Computed values

DFT (PBEsol) gives CLiLuO6Si [R3] a static dielectric constant of 11.0. r2SCAN+SOC predicts that AlLa2Zn3 [Cm] has a density of states within about 0.2 eV of the Fermi level of 0.630 states/eV per atom.